Relaxed structures from a DFT study of Cd on Ga's site next to Sc on Ga's site in GaN (P63mc)

They can include metastable forms, forms that only their symmetry keeps from distorting, and reference structures, such as a clean host or a free molecule. Many lattices were held, and may come from another functional. Learned potentials proposed many of the starting structures, and made any amorphous part.

A supercell with the defect (1 Cd, 76 Ga, 78 N and 1 Sc atoms, charge -1), relaxed in r2SCAN:
156
Lattice="11.1438 -2.7574 5.1846 -1.592 -8.2721 10.3692 6.3679 -5.5148 -10.3692" pbc="T T T"
N 7.958 -6.447 -8.401
Ga 6.362 -7.346 -7.777
N 9.54 -7.356 -5.821
N 12.686 -7.356 -5.825
N 6.362 -7.348 -5.823
N 4.759 -4.611 -5.789
Ga 6.376 -9.186 -5.193
Ga 9.556 -9.189 -5.184
Ga 4.771 -6.441 -5.171
Ga 7.955 -6.438 -5.175
Ga 11.124 -6.433 -5.182
N 6.385 -9.187 -3.251
N 9.573 -9.168 -3.231
N 12.739 -9.187 -3.235
N 15.916 -9.192 -3.235
N 4.778 -6.449 -3.221
N 7.962 -6.434 -3.224
N 11.145 -6.428 -3.231
N 3.193 -3.705 -3.223
N 6.369 -3.679 -3.238
Ga 7.985 -10.086 -2.593
Ga 11.152 -10.107 -2.594
Ga 14.33 -10.107 -2.598
Ga 4.747 -10.05 -2.612
Ga 6.373 -7.359 -2.584
Ga 15.914 -7.358 -2.563
Ga 9.557 -7.341 -2.586
Ga 12.736 -7.35 -2.594
Ga 4.787 -4.609 -2.594
Ga 7.959 -4.593 -2.598
N 6.582 -12.991 -0.66
N 4.777 -9.887 -0.719
N 11.139 -4.603 -0.654
N 7.968 -10.111 -0.637
N 11.15 -10.106 -0.639
N 14.324 -10.103 -0.646
N 9.555 -7.352 -0.635
N 3.159 -7.311 -0.633
N 6.394 -7.32 -0.636
N 12.733 -7.348 -0.639
N 4.789 -4.607 -0.64
N 7.966 -4.587 -0.646
N 3.211 -1.884 -0.634
Cd 4.778 -11.951 -0.005
Ga 8.008 -11.961 0.016
Ga 11.171 -11.944 0.007
Ga 14.329 -11.937 -0.008
Ga 3.181 -9.162 -0.008
Ga 6.375 -9.165 -0.006
Ga 9.554 -9.191 0.003
Ga 12.737 -9.184 0.001
Ga 4.781 -6.441 -0.005
Ga 7.971 -6.418 0.002
Ga 11.143 -6.436 0.003
Ga 14.326 -6.439 0.012
Ga 3.198 -3.7 0.001
Ga 6.372 -3.678 -0.002
Ga 1.622 -0.955 0.012
N 14.292 -11.91 1.931
N 9.549 -3.69 1.931
N 9.534 -14.704 1.951
N 7.969 -11.949 1.972
N 11.141 -11.942 1.959
N 3.187 -9.19 1.95
N 6.368 -9.193 1.955
N 9.545 -9.199 1.956
N 12.724 -9.182 1.952
N 11.127 -6.459 1.954
N 1.585 -6.433 1.965
N 4.777 -6.438 1.95
N 7.959 -6.436 1.954
N 3.189 -3.684 1.953
N 6.365 -3.678 1.952
N 4.776 -11.952 2.179
Ga 6.375 -12.875 2.618
Ga 9.555 -12.868 2.598
Ga 12.732 -12.865 2.59
Ga 4.776 -10.106 2.622
Ga 7.953 -10.115 2.597
Ga 11.14 -10.108 2.596
Ga 14.313 -10.095 2.602
Ga 3.186 -7.357 2.584
Ga 6.368 -7.358 2.589
Ga 9.541 -7.366 2.596
Ga 12.731 -7.352 2.598
Ga 1.593 -4.588 2.585
Ga 4.777 -4.602 2.592
Ga 7.958 -4.598 2.594
Ga 11.128 -4.624 2.589
Ga 3.179 -1.844 2.595
Ga 6.345 -1.838 2.594
N 14.132 -15.732 4.463
N 12.734 -12.867 4.546
N 1.605 -10.12 4.535
N 3.194 -7.357 4.533
N 6.365 -7.365 4.543
N 9.55 -7.361 4.549
N 1.597 -4.582 4.529
N 4.771 -4.602 4.545
N 7.935 -4.633 4.543
N 11.14 -4.596 4.544
N 6.386 -12.879 4.58
N 9.556 -12.866 4.553
N 4.774 -10.094 4.582
N 7.958 -10.11 4.554
N 11.138 -10.109 4.55
N 12.728 -7.346 4.551
Ga 12.703 -14.719 5.176
Ga 4.775 -11.953 5.165
Ga 7.964 -11.949 5.192
Ga 11.149 -11.949 5.189
Ga 3.181 -9.187 5.195
Ga 6.366 -9.193 5.196
Ga 9.55 -9.196 5.192
Ga 12.72 -9.178 5.193
Ga 1.625 -6.414 5.164
Ga 4.781 -6.438 5.183
Ga 7.951 -6.449 5.183
Ga 11.138 -6.428 5.183
Ga 6.365 -3.679 5.178
Ga 9.525 -3.691 5.173
N 12.732 -14.71 7.136
N 7.964 -11.945 7.142
N 11.149 -11.944 7.146
N 3.178 -9.188 7.148
N 6.371 -9.191 7.145
N 9.556 -9.192 7.147
N 1.711 -6.368 7.092
N 4.809 -6.43 7.133
N 7.968 -6.434 7.134
N 11.145 -6.43 7.134
Sc 0.006 -7.354 7.717
Ga 9.554 -12.866 7.771
Ga 12.748 -12.875 7.768
Ga 1.6 -10.144 7.787
Ga 4.774 -10.115 7.771
Ga 7.959 -10.11 7.776
Ga 11.143 -10.11 7.799
Ga 6.383 -7.352 7.777
Ga 3.222 -7.343 7.784
Ga 9.557 -7.347 7.771
N 4.776 -10.117 9.721
N 7.952 -10.11 9.721
N 3.242 -7.354 9.735
N 6.384 -7.351 9.722
N 9.556 -7.337 9.718
N 11.142 -10.107 9.77
Ga 11.147 -11.984 10.35
Ga 7.964 -11.948 10.358
Ga 3.186 -9.194 10.365
Ga 6.356 -9.187 10.358
Ga 9.52 -9.168 10.365
N 11.144 -12.082 12.277
N 6.312 -9.178 12.296
N 9.424 -9.117 12.295
Ga 7.889 -10.112 12.939
